Simulation summary

Formula	System	Theory	Closest bonding distance of adsorbate Bi to surface Cu [Å]
Bi(OtBu)3 adsorbed on bare Cu(111)	intact molecule, surface coverage 0.67 nm^-2	rev-vdW-DF2	2.56